Task: estimate the HSE06 hybrid DFT result for LaRh3Al2 in P6/mmm.
Answer: density of electronic states g(E) within roughly 0.2 eV on either side of the Fermi level 0.433 states/eV per atom, Hill shear modulus 78.53 GPa, VRH-averaged elastic modulus E 200.3 GPa, elastic stiffness coefficient c11 254.9 GPa, elastic stiffness coefficient c12 73.57 GPa and elastic stiffness coefficient c13 105.5 GPa

Q: What does HSE06 hybrid DFT give for Sc4Ba3O9 in R-3?
A: The computed smallest direct gap is 5.343 eV.

Q: What does GGA-PBEsol give for InWN3 in P21/m?
A: The static dielectric constant ε0 is 25.3.

Q: What does HSE06 hybrid DFT give for aluminium oxide (Al2O3) in R3m?
A: The computed smallest direct gap is 6.040 eV.
In experiments on Al2O3 (α, R-3c), the band gap is 8.8 eV (300 K).

Task: estimate the r2SCAN meta-GGA result for Sr3GeO in Imma (on the lattice of Ba3GeO).
Answer: mean nearest-neighbor separation 2.842 Å and mean distance between the strontium site and the 2 closest atoms 2.727 Å

Task: estimate the r2SCAN meta-GGA result for bismuth oxyselenide (Bi2O2Se) in I4/mmm (-1% uniaxial strain along [100]).
Answer: computed smallest direct gap 1.752 eV

Q: What does GGA-PBEsol give for CdCN2 in R-3m (-0.75% uniaxial strain along [1-100])?
A: The strain energy per atom is 0.216 meV per atom and the uniaxial stress (tension positive) is -0.611 GPa.

Q: What does GGA-PBEsol give for Fe6BSi2 in P-62m?
A: The B0 is 222 GPa.

Task: estimate the r2SCAN meta-GGA result for half-Heusler HfPtGe in F-43m.
Answer: me* 0.99 m_e

Task: estimate the DSH result for NbLi3S3Te in R3m.
Answer: computed band gap 4.35 eV

Q: What does HSE03 give for Cu3Ir2Pt in P-6m2 (+0.75% biaxial strain in the (0001) plane)?
A: The computed band gap is 0.00 eV.

Q: What does r2SCAN meta-GGA give for NbHfO4 in I41md?
A: The volume is 12.2 Å³ per atom.

Task: estimate the GGA-PBEsol result for TaWMo4 in Cmmm (-1% biaxial strain in the (010) plane).
Answer: density of electronic states g(E) within roughly 0.2 eV on either side of the Fermi level 0.482 states/eV per atom, strain energy per atom 5.400 meV per atom and average in-plane stress (σxx + σyy)/2 (tensile > 0) -5.647 GPa

Task: estimate the GGA-PBEsol result for HfTlLiF6 in P312.
Answer: elastic stiffness coefficient c13 18.12 GPa, elastic stiffness coefficient c33 35.31 GPa, elastic stiffness coefficient c44 11.28 GPa, ν_VRH 0.323, longitudinal sound velocity vl (polycrystalline) 2.759 km s⁻¹ and transverse elastic wave velocity in the polycrystal 1.410 km s⁻¹

Q: What does HSE06 hybrid DFT give for HfGe3O8 in P2/m?
A: The computed smallest direct gap is 3.441 eV.

Q: What does PET-OMAD-S (machine-learned potential) give for Ca4TeSeF4 in Cmmm (+3% biaxial strain in the (001) plane)?
A: The strain energy per atom is 8.168 meV per atom and the average in-plane stress (σxx + σyy)/2 (tensile > 0) is 2.317 GPa.

Q: What does PET-MAD-S 1.6 (machine-learned potential) give for vacancy-ordered double perovskite rubidium hexabromostannate(IV) (+2.25% biaxial strain in the (001) plane, other dimensions held)?
A: The strain energy per atom is 2.707 meV per atom and the average in-plane stress (σxx + σyy)/2 (tensile > 0) is 0.523 GPa.

Task: estimate the r2SCAN meta-GGA result for cobalt ditelluride (CoTe2) in P-3m1.
Answer: ρ 7.513 g/cm³, mean nearest-neighbor separation 2.542 Å, unit-cell parameter a 3.764 Å, unit cell dimension c 5.660 Å and mean distance between the cobalt site and the 6 closest atoms 2.542 Å
When it is measured, a = 3.78, c = 5.4 Å (CdI2 type (C6)). When CoTe2 (marcasite, Pnnm) is measured, the density is 8 g/cm³ (from X-ray cell).

Q: What does TM give for CuRhYMg in F-43m?
A: The ΔEf is -0.32 eV/atom.

Q: What does r2SCAN meta-GGA give for Ta3Pd in Pm-3n?
A: The ΔEf is -0.16 eV/atom.

Q: What does r2SCAN meta-GGA give for chalcopyrite TlCuTe2 (-1% biaxial strain in the (001) plane)?
A: The volume is 31.2 Å³ per atom.

Q: What does PET-MAD-S 1.6+D3(BJ) (machine-learned potential) give for ThCaI2Br4 in C2?
A: The Hill shear modulus is 8.93 GPa, the VRH-averaged elastic modulus E is 21.90 GPa, the highest Gamma-point phonon wavenumber of the calculated cell is 205.6 cm⁻¹, the mixing enthalpy with respect to C2/m CaThI6 and C2/m CaThBr6 is -5.852 meV per atom and the ν_VRH is 0.226.

Task: estimate the GGA-PBEsol result for RuV3 in Cmcm (on the lattice of Ti3Ru).
Answer: density of electronic states g(E) within roughly 0.2 eV on either side of the Fermi level 0.714 states/eV per atom

Task: estimate the MACE-MPA-0 (machine-learned potential) result for SnZr2 in I4/mcm.
Answer: lowest zone-center optical phonon frequency (negative if imaginary) 37.24 cm⁻¹